Computed values

Zn_6 on the Ru(0001) surface with θ_H = 1 ML in fcc hollows, unreacted with the surface; r2SCAN+rVV10 (remark: this method missed its lab check; a larger cell may hold a lower, longer shape; rests on an intact structure that is metastable against reacting with the surface); flat-lying to heaped or upright conversion energy 0.28 eV
amorphous 2:1:3 indium-gallium-zinc oxide, O atom (bonded to 1 In and 3 Zn at 1.90 to 2.20 Å), defect-free, quenched sample 3; LAK on r2SCAN geometries (remark: such values missed their lab check; a learned potential made the glass); ¹⁷O quadrupole coupling C_Q (eQV_zz/h) -1.84 MHz
aqueous cleavage of the Si-O bond of Si(OSiH3)2(O⁻)-OSiH3 (a cluster model of SiO2 in an alkali) by water (helped by H3PO4), 3 further explicit waters, etchant at 1 mol/L, associative path; ωB97M-V/SMD//B3LYP-D4 (remark: this method missed its lab check); relative Gibbs energy of the pre-reactive complex (25 °C, separated reactants as zero) -50.4 kJ mol⁻¹; Gibbs free energy of the first intermediate (adduct) relative to the separated reactants at 25 °C 1.4 kJ mol⁻¹; Gibbs free energy of the second transition state (H transfer) relative to the separated reactants at 25 °C 3.9 kJ mol⁻¹; Gibbs free energy of the second intermediate (adduct) relative to the separated reactants at 25 °C -3.1 kJ mol⁻¹; G_rel of the 3rd intermediate (adduct, T = 25 °C, zero at isolated reactants) 0.5 kJ mol⁻¹; Gibbs free energy of the fourth transition state (Si-O bond cleavage) relative to the separated reactants at 25 °C 3.3 kJ mol⁻¹
amorphous 5:1:3 indium-gallium-zinc oxide, In atom (bonded to 5 O; 3.91 Å from the defect) at an O vacancy (charge 0; the missing O was bonded to 2 In and 2 Zn; nearest metals Zn at 1.6 Å, Zn at 1.7 Å, In at 2.0 Å, In at 2.3 Å and Ga at 3.3 Å); r²SCAN (remark: not checked against measurements; a learned potential made the glass; the structure isn't a minimum in HSE06; with the core hole its sign may differ); In 1s BE shift (initial state only) vs. mean In BE of the defect-free film -0.20 eV; change in the atom's initial-state In 1s binding energy on introducing the defect 0.00 eV
non-crystalline In-Ga oxide of metal composition In:Ga = 1:1, O atom (bonded to 1 In and 2 Ga; 2.98 Å from the defect) at an O vacancy (charge 0; the missing O was bonded to 2 In and 1 Ga; nearest metals Ga at 1.6 Å, In at 2.0 Å, In at 2.3 Å, In at 3.6 Å and In at 3.7 Å); HSE06 on r2SCAN geometries (remark: such values missed their lab check; a learned potential made the glass); ¹⁷O quadrupole coupling C_Q (eQV_zz/h) 6.40 MHz
non-crystalline In-Zn oxide of metal composition In:Zn = 1:2, O atom (bonded to 1 In and 3 Zn at 2.00 to 2.20 Å), defect-free, quenched sample 3; LAK on r2SCAN geometries (remark: such values missed their lab check; a learned potential made the glass); ¹⁷O quadrupole coupling C_Q (eQV_zz/h) -2.74 MHz
clean (-111) surface of monoclinic HfO2, ordered monolayer of the carboxylic acid C7H5F9O2 (R-COOH → RCOO* + H*, R = 1H,1H,2H,2H-perfluorohexyl, H* on a surface anion), 2.29 molecules per nm², 1 per cell; rev-vdW-DF2 (remark: this kind of calculation missed its lab check; such tilts were far too large); θ_tilt of the chains (vs surface normal) 62 deg
non-crystalline SiC hydrogenated to 42 at.% H (cell formula Si40C44H60), reaction Si-H + H2S → Si-SH + H2 of one molecule with one Si-H bond, at one 1.5 Å bond picked for a low transition state, with the attacked Si bonded to 1 H and 3 C, and the leaving H to 1 Si; PBE0-D3(BJ) on r2SCAN+rVV10 geometries (remark: the glass is a bond-switching model); calculated Γ-point band gap of the cell before the molecule is introduced 4.32 eV; calculated E_g(Γ) of the cell in the reactant complex 4.34 eV; calculated HOMO–LUMO gap of the transition-state cell at Γ 4.22 eV; calculated Γ-point electronic gap of the cell in the reaction's final state 4.34 eV
α-Al2O3 in R-3c, C on O's site next to Ge on Al's site, charge 0, C1 symmetry, local vibrational mode: the only one; r²SCAN (remark: its lab check passed, but had no case like this); change in harmonic wavenumber when the defect's carbon-12 atom is replaced by carbon-13 -32.5 cm-1
non-crystalline In-Ga oxide of metal composition In:Ga = 2:1, O atom (neighbours Ga at 1.81 Å (which has 4 O), Ga at 1.90 Å (4 O), In at 2.13 Å (6 O); 3.4 Å from the defect) at an O vacancy (charge 0; the missing O was bonded to 1 In and 2 Ga; nearest metals In at 1.5 Å, Ga at 1.9 Å, In at 3.2 Å, Ga at 3.2 Å and Ga at 3.4 Å), 1 eV broadening, energy scale calibrated to ZnO's measured peak; r2SCAN with half a core hole (remark: not checked against measurements; a learned potential made the glass; includes a lasting rearrangement of the glass); absolute height of the 1st of 3 peaks in the oxygen K-edge absorption spectrum 1.00 Mb; absolute height of the 2nd of 3 peaks in the oxygen K-edge absorption spectrum 1.17 Mb; σ_abs at the 3rd of 3 O K-edge peaks 0.48 Mb
Ti(NMe2)4 adsorbed on bare bixbyite In2O3(111), coverage 0.56 per nm², intact; RPBE-D3//r2SCAN+rVV10 (remark: not checked against measurements); ΔE_ads (negative means binding) -2.11 eV
α-beryllium oxide, La on the Be site, charge +1, no free-carrier scattering, 1e20 defects/cm³, averaged over directions; PBEsol (partly with r2SCAN force constants) + T-matrix and Boltzmann transport (remark: the same calculation in r2SCAN missed its lab check on dopants that give free carriers; the defect's scattering is probably a little low); κ_lat(200 K) 133 W m⁻¹ K⁻¹; κ_lat(400 K) 105 W m⁻¹ K⁻¹; κ_lat(600 K) 81.2 W m⁻¹ K⁻¹
H2O2* → OOH* + H* on Co(0001); rev-vdW-DF2 (remark: this method missed its lab check; only an estimate, as no saddle converged; a reactant or product has no intact minimum; further bonds break past the saddle); barrier height from the adsorbed reactant to the transition state 0.72 eV; E_TS relative to the gas-phase reactant 0.15 eV
tetragonal PbTiO3 in P4mm, interstitial Pd; HSE (remark: a lower state may be missing; less sure for a partly filled d or f shell; a charge may not be stable; the host's gap is unsure; this method missed its lab check); transition level ε(+2/+1) measured from the VBM 2.10 eV; transition level ε(+2/+1) measured down from the CBM 1.02 eV; transition level ε(+1/0) measured from the VBM 2.27 eV; transition level ε(+1/0) measured down from the CBM 0.85 eV
(101)-oriented α-cristobalite SiO2 with a single-silanol surface concentration of 4.9 × 10¹⁴ cm⁻², O atom (in C12H21O5Ti; bonded to C and Ti; accepting an H bond from O; one of 2 alike) of the adsorbed product of the step O-Ti(C5Me5)(OMe)2* + O3 → O-Ti(OMe)2(C5Me5O3)* (earlier: Ti(C5Me5)(OMe)3 binds at O-H and loses OMe as MeOH), coverage 0.61 per nm²; r2SCAN ΔSCF on r2SCAN+rVV10 geometries (remark: its lab check passed, but had no case like this; the product may have lower forms); O 1s BE (vs. E_vac of the adsorbate-free surface, one-point calibration to experiment) 537.15 eV; O 1s BE shift from the substrate signal -0.83 eV; initial-state term of ΔE_B(O 1s) relative to the substrate line 0.15 eV; final-state component of the O 1s CLS (referenced to the substrate line) -0.98 eV
vacuum-separated ZrO2 (001) slab containing 6 cation planes and constructed from the non-centrosymmetric orthorhombic structure (space group Pca2_1), polar axis c, with 2 H2O taken up on each face per 27 Å² cell, faces named by its polarization as cut; LDA on r2SCAN+rVV10 geometries (remark: the same calculation in r2SCAN+rVV10 missed its lab check; the film left that phase as it relaxed, and what it became depends on the search; rough, as the bare film leaves this phase); [E(slab + n H2O) − E(bare slab) − n E(H2O)]/n -1.912 eV
Br at one Si site 0.3 Å deep in the Si-terminated C49-TiSi2(021) slab, axes a < c < b, Br relaxes off the site; RPBE on rescaled rev-vdW-DF2 geometries (remark: the same calculation in rev-vdW-DF2 missed its lab check on pure metals; the real surface would probably be partly covered by its own adatoms); energy to replace one silicon atom with bromine, referred to gaseous HBr less half a molecule of H2 and to solid silicon -0.58 eV; solute segregation energy (zero at the corresponding site 5.1 Å deep, negative where this site is more stable) -3.89 eV
the aqueous cleavage of the Ga-N bond of Ga(OH)2(H2O)-NHGa(OH)2(H2O) (a cluster model of GaN) by HF2⁻ with NH4⁺, 3 further explicit waters, etchant at 1 mol/L, its parts already together, an alternative to the lowest path found, a path on which the metal first binds the new group; ωB97M-V/SMD//B3LYP-D4 (remark: this method missed its lab check; the metal has fewer neighbors than in many solids, so may react far more easily than its film; the metal may hold too few waters; ωB97M-V's barriers on metals are below measured ones; forms with a further bridge, which can be much lower, were left out); activation free energy at 25 °C (largest rise from the reactants or any earlier minimum) 83.4 kJ mol⁻¹
amorphous In-Ga-Zn oxide (In:Ga:Zn = 3:2:1), O atom (neighbours Ga at 1.83 Å (which has 4 O), In at 2.06 Å (5 O), In at 2.25 Å (6 O); H at 2.07 Å; 2.07 Å from the defect) at an O vacancy holding one H (charge -1; as H on metal; the missing O was bonded to 2 In and 2 Ga; nearest metals Ga at 1.6 Å, Ga at 1.7 Å, In at 2.5 Å, In at 2.9 Å and In at 3.5 Å); LAK ΔSCF on r2SCAN geometries (remark: not checked against measurements; a learned potential made the glass; metals trap two of the electrons, and in HSE06 such forms are almost never as stable as charge +1; includes a lasting rearrangement of the glass; without the cell's charged background, about 0.2 eV higher per unit of positive charge); ΔBE(O 1s) relative to the O mean in the defect-free film 0.03 eV
β-Si3N4(0001) surface with 6.0 F and 6.0 NH per nm², C atom (in CH3; bonded to 3 H, and to Si of the surface) of reacted HfCp2Me2 (split into C11H13FHf (with F from the slab, with no bond to the surface) and CH3 (on Si)), coverage 0.67 per nm²; PBEsol ΔSCF on r2SCAN+rVV10 geometries (remark: its lab check passed, but had no case like this; other products may be lower); C 1s BE (vs. E_vac of the adsorbate-free surface, one-point calibration to experiment) 289.39 eV
non-crystalline In-Ga oxide of metal composition In:Ga = 1:5, O atom (bonded to 3 Ga; 3.85 Å from the defect) at interstitial H (charge -1; as a hydroxyl; nearest metals Ga at 2.4 Å, Ga at 2.5 Å, Ga at 2.5 Å, Ga at 2.7 Å and Ga at 2.8 Å); LAK on r2SCAN geometries (remark: such values missed their lab check; a learned potential made the glass; metals trap two of the electrons, and in HSE06 such forms are almost never as stable as charge +1); ¹⁷O quadrupole coupling C_Q (eQV_zz/h) 4.89 MHz
gas-phase formation of NbH4Cl and HCl from NbH3Cl2 and H2 by protonolysis; collision-limit rate theory on PW6B95-D3(BJ)//ωB97X-D3(BJ) (remark: the same calculation in ωB97M-V missed its lab check on rates; no saddle was found, and the real rate may be far lower); decadic logarithm of an upper limit on the reaction rate constant in cm³ per molecule per second at 100 °C in the high-pressure limit -36.0; decadic logarithm of an upper limit on the reaction rate constant in cm³ per molecule per second at 200 °C in the high-pressure limit -29.9; decadic logarithm of an upper limit on the reaction rate constant in cm³ per molecule per second at 300 °C in the high-pressure limit -26.0; decadic logarithm of an upper limit on the reaction rate constant in cm³ per molecule per second at 400 °C in the high-pressure limit -23.3
Nb2N in P-31m, V migration by the vacancy mechanism, on Nb's site, paired with a vacancy of Nb; RPBE on r2SCAN geometries (remark: the same calculation in r2SCAN missed its lab check); E_a for diffusion at constant c_v 2.74 eV
reaction of the OH⁻ anion with SiF3–OSi(OH)3 (model compound for SiO2) that cleaves the Si–O linkage in water, no further explicit waters, etchant at 1 mol/L, associative path; PBE0-D3(BJ)/SMD//B3LYP-D4 (remark: this method missed its lab check; with so few waters the barrier may be far off); activation free energy at 25 °C (largest rise from the reactants or any earlier minimum) 84.5 kJ mol⁻¹; log10 of the pseudo-first-order Eyring rate constant per bond in s⁻¹ at 25 °C and 1 mol/L etchant -2.0
Zr (zirconium) in P63/mmc, F on an interstitial site at the deformation-type I2 stacking fault on (0001); r²SCAN (remark: not checked against measurements); minimum segregation energy over the fault sites (E_seg < 0 when bound) -0.138 eV
the aqueous cleavage of the In-P bond of In(OH)2(H2O)-PH2 (a cluster model of InP) by OH⁻, 4 further explicit waters, etchant at 1 mol/L, hydrolysis; ωB97M-V/SMD//B3LYP-D4 (remark: this method missed its lab check; the metal has fewer neighbors than in many solids, so may react far more easily than its film; the metal may hold too few waters; ωB97M-V's barriers on metals are below measured ones); activation free energy at 25 °C (largest rise from the reactants or any earlier minimum) 100.1 kJ mol⁻¹; log10 of the pseudo-first-order Eyring rate constant per bond in s⁻¹ at 25 °C and 1 mol/L etchant -4.7
amorphous HfO2 film between (111)-oriented platinum electrodes, Pt atom (bonded to 1 O at 2.00 Å and 9 Pt at 2.61 to 2.99 Å; bonded to the added O; 2.3 Å into the electrode from the electrode's outer plane) at interstitial O (2.9 Å into the electrode from the electrode's outer plane) in a stack; LAK ΔSCF on r2SCAN geometries (remark: atoms' shifts narrowly missed their lab check; one small model of the interface; the stack has a lower, rebuilt form; includes a wider rearrangement of the stack); Pt 4f binding energy shift with respect to the same atom without the defect 0.64 eV
zero-bias MIM junction of FE HfO2(001) (Pca2_1) with W(110) on both sides, 8 cation planes thick, bcc W strained to fit the film, abrupt single-domain model, polarization counted from cubic fluorite, polarized from bottom to top, with one O moved from the film's outermost layer into the electrode at the top interface, one per 79 Å², neutral cell, planes counted from the interface that the polarization points away from; r2SCAN+rVV10 (remark: not checked against measurements); out-of-plane polar shift between the cation and anion sublattices at cation layer 2 0.29 Å; out-of-plane polar shift between the cation and anion sublattices at cation layer 3 0.30 Å; out-of-plane polar shift between the cation and anion sublattices at cation layer 4 0.30 Å; out-of-plane polar shift between the cation and anion sublattices at cation layer 5 0.30 Å; out-of-plane polar shift between the cation and anion sublattices at cation layer 6 0.31 Å; out-of-plane polar shift between the cation and anion sublattices at cation layer 7 0.31 Å
one Ti interstitial in FSG (SiOF) with 7% F, mean over cells' lowest sites; HSE06 on r2SCAN geometries (remark: not checked against measurements; the glass is a bond-switching model); transition level ε(+3/+2) measured from the VBM 0.95 eV; transition level ε(+2/+1) measured from the VBM 4.10 eV; transition level ε(+1/0) measured from the VBM 5.01 eV
diamond-cubic germanium, defect pair of a Si substitutional and an interstitial H atom, in its lowest form at each charge; DD-r2SCAN; relaxation volume for q = +1, E_F at the VBM 9.4 Å3; relaxation volume for q = +1, E_F at the CBM 17.2 Å3; dE_f/dε_∥ ((001) biaxial strain, tension positive, charge state +1, E_F = E_VBM) -57 meV/%; strain derivative of the defect formation energy for uniaxial stress along [110] (tensile strain positive), charge state +1, E_F at the VBM, minimum over defect orientations -43 meV/%; upper limit over orientations of the formation energy vs. tensile strain slope, uniaxial stress along [110], charge +1, Fermi energy at the valence band edge -12 meV/%
the reaction NiCl* → Ni* + Cl* on Ni-terminated δ-Ni2Si(100) (axes b < a < c) precovered with 15.3 Si per nm², 1.05 nm² cell; r2SCAN+rVV10//rev-vdW-DF2 (remark: this method puts whole depositions too far uphill; a bond is so stretched that an adsorbate may be little more than its pieces); reaction energy at infinite separation of the adsorbed species -0.22 eV
Cu2Al3 in P-3m1, unsupported 2.91-nm-thick nanosheet with (10-10) faces, made, 25 atomic layers, both faces Al-terminated, 300 K, current along [1-210]; r²SCAN (remark: not checked against measurements); conductance per unit width in the ballistic limit 19.8 G₀/nm; ballistic conductance per unit cross-sectional area 0.526 ×10¹⁵ S/m²; ballistic conductance per unit area normalised by its bulk value 0.962; σ/σ_bulk (same constant τ) 0.736